{"compound": "monoclinic ordered SnS0.5Se1.5", "space_group": "Cm", "system": "2D form, thickness 1 layer", "method": "PBEsol+D3", "remark": "doubtful", "IP [eV]": 6.17}
{"compound": "AgCu2AuSn2", "space_group": "I4mm", "system": "(100) surface, 8.2 Å film", "method": "PBE+D3(BJ)", "remark": "doubtful", "near-Fermi-level density of states (DOS, window half-width ≈ 0.2 eV) [states/eV per atom]": 0.401}
{"compound": "hcp ruthenium", "system": "(10-10) facet, 18.8 Å thin film", "method": "PBEsol", "work function φ [eV]": 4.89, "experimental value": "work function 4.6 eV (single crystal, (10-10) face, recommended from several methods)"}
{"compound": "tetragonal Al5 Cu1 Mo2", "space_group": "P4/mmm", "system": "Hg at the Al position (next to 6 Al, 2 Cu and 4 Mo), 20% Hg doping", "method": "rSCAN", "remark": "doubtful", "near-Fermi-level density of states (DOS, window half-width ≈ 0.4 eV) [states/eV per atom]": 0.399}
{"compound": "Ti", "system": "(0001) film, about 9 Å thick, with Ag for the outermost Ti", "method": "PBE", "computed band gap [eV]": 0.00}
{"compound": "rhombohedral C1 Ge1 Si2", "space_group": "R3m", "system": "neutral C antisite on the Si site (next to 1 C), supercell size: 28 atoms, reference: pure elements", "method": "rSCAN", "remark": "doubtful: it includes the strain energy of another functional's geometry", "ΔE_f [eV]": 0.10}
{"compound": "wurtzite zinc sulphide", "space_group": "P6_3mc", "method": "PBE+D3", "remark": "doubtful: it includes the strain energy of another functional's geometry", "enthalpy of formation [eV atom⁻¹]": -0.88, "experimental value": "ZnS (sphalerite, F-43m): formation enthalpy -206 kJ/mol (298 K)"}
{"compound": "tetragonal Ag2 Co1 Cu1", "space_group": "P4mm", "system": "(110) facet, 5.8 Å thin film", "method": "PBE", "net magnetization [μB/atom]": 0.43}